Computed values

| Crystal | Symmetry | System | Method | Remark | Result |
|---|---|---|---|---|---|
| C₂H₆N₄Se₂ | P2₁/c | at 4.5 GPa | PET-MAD-S 1.6+D3(BJ) (machine-learned potential) | doubtful: it relaxed to a cell whose proportions differ from the given one's by over 8% | lowest q = 0 optical phonon frequency ν_opt (minus sign if imaginary) 72.63 cm-1 |
| Ti5Pb3 | P63/mcm | +2.4% uniaxial strain along [0001] | vdW-DF | - | calculated band gap 0.00 eV |
| CaRhF₆ | R3̄ | - | DFT-r2SCAN | - | formation enthalpy -2.68 eV/atom |
| TaMo2Ni | R-3m | - | DFT-PBEsol | - | density of states N(E) averaged over approximately EF ± 0.2 eV 0.920 states/eV per atom; ⟨vF⟩ 3.981 10⁵ m/s |
| Ti₂MoGe₂ | P4/mbm | - | r2SCAN+D3(BJ)-ATM | - | formation enthalpy -0.62 eV/atom |
| Pd₅GeP | P4/mmm | on the lattice of Pd5SnP | PET-OMAD-S (machine-learned potential) | - | bulk modulus 140 GPa |
| W₂VSnS₈ | Imm2 | -1.5% biaxial strain in the (010) plane | r2SCAN+D3(BJ) | - | density of states N(E) averaged over approximately EF ± 0.4 eV 0.206 states/eV per atom; degree of spin polarisation around EF 33.28 %; largest on-site spin moment 1.252 μ_B; elastic strain energy 6.407 meV atom⁻¹; mean biaxial stress (tension positive) -3.689 GPa |
| TiRuSi | Pnma | +1% uniaxial strain along [010] | r2SCAN+D3(BJ) | doubtful: the average over energy may be far from the value at the Fermi level itself, and can even change the other way | density of states N(E) averaged over approximately EF ± 0.4 eV 0.424 states/eV per atom |
| Mn₇Fe | I4/mmm | - | SevenNet-0 (machine-learned potential) | - | shear modulus (VRH average) 50.94 GPa; Young's modulus E in the Hill approximation 142.2 GPa; single-crystal elastic constant C11 242.4 GPa; single-crystal elastic constant C12 209.7 GPa; single-crystal elastic constant C13 221.0 GPa; single-crystal elastic constant C33 258.5 GPa |
| PtPdSi₄ | R3̄m | - | SCAN+rVV10 | - | average volume per atom 15.6 Å³/atom |
| MnCo | Pnma | - | DFT-r2SCAN | - | density of states N(E) averaged over approximately EF ± 0.2 eV 0.974 states/eV per atom |
| ZnCuSn₂O₆ | R3 | - | MACE-MPA-0 (machine-learned potential) | - | average volume per atom 11.6 Å³/atom |
| GdCN₂F | Cmcm | - | DFT-PBEsol | - | θD from the mean sound velocity 412.5 K |
| Sr6Pt2Au | P-31m | - | PET-OMat-S (machine-learned potential) | - | formation enthalpy -0.63 eV/atom |
| CsCrS2O8 | P-3 | - | DFT-PBEsol | - | ρ 3.524 g/cm^3; avg. NN distance rNN 1.652 Å; lattice constant a 4.831 Å; lattice parameter c 8.789 Å; average of the 6 shortest interatomic distances from the Cs site 3.071 Å |
| RbBeAs | P6₃/mmc | on the lattice of RbBeP | DFT-HSE06 | - | calculated band gap 1.21 eV |